Co3Ni [Pm-3m], pressure: 1.5 GPa; MEAM (force field); lowest zone-centre optic mode frequency (negative when imaginary): 210.8 cm⁻¹
AuGa2Zr [P4/mmm]; GGA-PBEsol; direction-averaged resistivity scaling figure of merit (ρ0λ): 14.63 10⁻¹⁶ Ω m²; ρ0λ within the basal plane: 16.95 10⁻¹⁶ Ω m²; ρ0λ along c: 11.48 10⁻¹⁶ Ω m²; Hill-averaged Poisson ratio: 0.313; longitudinal sound velocity vl (polycrystalline): 4.429 km s⁻¹; shear sound speed (polycrystalline): 2.312 km s⁻¹
GeSi5 [C2/m]; r²SCAN (remark: without LO-TO splitting); highest optical phonon frequency at Γ: 507 cm⁻¹
NaPTe2Zr2 [R-3m]; MACE-MPA-0 (machine-learned potential); elastic constant C44: 26.74 GPa; Hill-averaged Poisson ratio: 0.270; longitudinal sound velocity vl (polycrystalline): 4.086 km s⁻¹; shear sound speed (polycrystalline): 2.294 km s⁻¹; Debye temperature ΘD from the average sound velocity: 262.6 K
F6InNi [R-3]; r²SCAN; lowest zone-centre optic mode frequency (negative when imaginary): 138.2 cm⁻¹
NiCo2Ga3 [P4/mmm]; HSE; calculated VBM–CBM gap: 0.00 eV
AuCl4K2 [P4/mmm]; HSE; elastic constant C44: 5.26 GPa; ω_max(Γ) of the simulation cell: 275.3 cm⁻¹; Hill-averaged Poisson ratio: 0.271; longitudinal sound velocity vl (polycrystalline): 2.559 km s⁻¹; shear sound speed (polycrystalline): 1.433 km s⁻¹; Debye temperature ΘD from the average sound velocity: 151.5 K
CGaOY [R-3m]; GGA-PBEsol; calculated lowest direct band-gap energy E_dir: 1.696 eV
strontium monoaluminate (SrAl2O4) [C2], ε_biax = -0.75% in the (010) plane; HSE06+BSE; refractive index at 589 nm including excitonic effects: 1.760 [experimental value: unstrained SrAl2O4 (P21): refractive index = 1.649 (at 589 nm, least principal value)]
Bi4CaO8Sr [Cm], +2.4% (100) biaxial strain, out-of-plane dimension fixed; rVV10; E_strain: 6.208 meV per atom; half-trace of the in-plane stress tensor (compression negative): 2.203 GPa
Ga3InP3Sb [P3m1], ε_biax = -1.6% in the (11-20) plane; DFT-LDA; E_strain: 5.063 meV per atom; half-trace of the in-plane stress tensor (compression negative): -2.299 GPa
BeMgTe4Zn2 [R3m]; GGA-PBEsol; B0: 48 GPa